First-principles data

We ran r²SCAN+rVV10 on the reaction [C6H6N]* + SiH3(NSi2H6) → NSi2H6* + [C6H6N]SiH3 at a full inhibitor layer of aniline (bound by aniline → C6H6N* + ½ H2; 4.5 per nm²) on pristine (100) surface of TiN (in-plane cell area 1.78 nm²) (remark: other bonds change too) and found that its Bader charge of the reacting Ti atom at the transition state is 1.93 e and its Bader charge of the reacting Si atom at the transition state is 2.92 e.
We ran r²SCAN+rVV10 on the reaction C2H5O* → C2H4O + H* at a full inhibitor layer of ethanol (bound by EtOH → C2H5O* + H*; 5.1 per nm²) on clean (001) surface of C54-TiSi2 (in-plane cell area 1.57 nm²) (remark: the slab has a lower form) and found that its Bader charge of the reacting Ti atom at the transition state is 1.45 e, its Bader charge of the reacting C atom at the transition state is 0.64 e, its Bader charge of the reacting O atom at the transition state is -1.20 e and its Bader charge of the reacting H atom at the transition state is -0.58 e.